Calculated properties

DFT (r2SCAN) run on L12 Ag3Au finished: states at the Fermi level per eV per atom of its element (Ag 4d) = 0.040, states at the Fermi level per eV per atom of its element (Au 5d) = 0.061
DFT (r2SCAN) run on Hf4Zn3Al [Pmm2, orthorhombic] finished: states at the Fermi level per eV per atom of its element (Hf 5d) = 1.03, states at the Fermi level per eV per atom of its element (Zn 3d) = 0.024, states at the Fermi level per eV per atom of its element (Al 3p) = 0.21
DFT (r2SCAN) run on Sc6NiSi2 [P-62m, hexagonal] finished: states at the Fermi level per eV per atom of its element (Sc 3d) = 0.74, states at the Fermi level per eV per atom of its element (Ni 3d) = 0.32, states at the Fermi level per eV per atom of its element (Si 3p) = 0.29
DFT (r2SCAN) run on SrLaZnGa [F-43m] finished: states at the Fermi level per eV per atom of its element (Sr 4d) = 0.47, states at the Fermi level per eV per atom of its element (La 5d) = 0.66, states at the Fermi level per eV per atom of its element (La 4f) = 0.12, states at the Fermi level per eV per atom of its element (Zn 3d) = 0.005, states at the Fermi level per eV per atom of its element (Ga 4s) = 0.031, states at the Fermi level per eV per atom of its element (Ga 4p) = 0.26
DFT (r2SCAN) run on Y11Rh4Zn9 [Cmmm, orthorhombic] finished: states at the Fermi level per eV per atom of its element (Y 4d) = 0.76, states at the Fermi level per eV per atom of its element (Rh 4d) = 0.23, states at the Fermi level per eV per atom of its element (Zn 3d) = 0.012
r²SCAN+rVV10 run on BaIrSb2 [Cmcm, orthorhombic] finished: states at the Fermi level per eV per atom of its element (Ba 5d) = 0.27, states at the Fermi level per eV per atom of its element (Ir 5d) = 0.39, states at the Fermi level per eV per atom of its element (Sb 5s) = 0.025, states at the Fermi level per eV per atom of its element (Sb 5p) = 0.32
DFT (r2SCAN) run on ZrCo4Pd [F-43m, cubic] finished: states at the Fermi level per eV per atom of its element (Zr 4d) = 0.66, states at the Fermi level per eV per atom of its element (Co 3d) = 1.15, states at the Fermi level per eV per atom of its element (Pd 4d) = 0.47
r²SCAN+rVV10 run on Y3C [Immm, orthorhombic] finished: states at the Fermi level per eV per atom of its element (Y 4d) = 0.69, states at the Fermi level per eV per atom of its element (C 2p) = 0.12
DFT (r2SCAN) run on Ag3HfF8 [Pm-3m, cubic] finished: states at the Fermi level per eV per atom of its element (Ag 4d) = 2.10, states at the Fermi level per eV per atom of its element (Hf 5d) = 0.042, states at the Fermi level per eV per atom of its element (F 2p) = 0.25
DFT (r2SCAN) run on Y3RuIn [Fmmm] finished: states at the Fermi level per eV per atom of its element (Y 4d) = 0.54, states at the Fermi level per eV per atom of its element (Ru 4d) = 0.21, states at the Fermi level per eV per atom of its element (In 5s) = 0.023, states at the Fermi level per eV per atom of its element (In 5p) = 0.29
r²SCAN+rVV10 run on LaYbSe3 [Cmcm, orthorhombic] finished: states at the Fermi level per eV per atom of its element (La 5d) = 0.014, states at the Fermi level per eV per atom of its element (La 4f) = 0.013, states at the Fermi level per eV per atom of its element (Yb 5d) = 0.017, states at the Fermi level per eV per atom of its element (Yb 4f) = 1.11, states at the Fermi level per eV per atom of its element (Se 4p) = 0.10
DFT (r2SCAN) run on Ag7Se [Fm-3m, cubic] finished: states at the Fermi level per eV per atom of its element (Ag 4d) = 0.033, states at the Fermi level per eV per atom of its element (Se 4p) = 0.50
DFT (r2SCAN) run on MgRuGe [I4mm, tetragonal] finished: states at the Fermi level per eV per atom of its element (Ru 4d) = 0.18, states at the Fermi level per eV per atom of its element (Ge 4s) = 0.019, states at the Fermi level per eV per atom of its element (Ge 4p) = 0.071
DFT (r2SCAN) run on Hf3Ru4Sb [R-3m, rhombohedral] finished: states at the Fermi level per eV per atom of its element (Hf 5d) = 0.23, states at the Fermi level per eV per atom of its element (Ru 4d) = 0.62, states at the Fermi level per eV per atom of its element (Sb 5s) = 0.020, states at the Fermi level per eV per atom of its element (Sb 5p) = 0.34
DFT (r2SCAN) run on Sc4Ta2In3C3 [C2/c, monoclinic] finished: states at the Fermi level per eV per atom of its element (Sc 3d) = 0.63, states at the Fermi level per eV per atom of its element (Ta 5d) = 0.75, states at the Fermi level per eV per atom of its element (In 5s) = 0.052, states at the Fermi level per eV per atom of its element (In 5p) = 0.31, states at the Fermi level per eV per atom of its element (C 2p) = 0.11
DFT (r2SCAN) run on Nb2NiZn [P4/mmm, tetragonal] finished: states at the Fermi level per eV per atom of its element (Nb 4d) = 1.11, states at the Fermi level per eV per atom of its element (Ni 3d) = 0.80, states at the Fermi level per eV per atom of its element (Zn 3d) = 0.024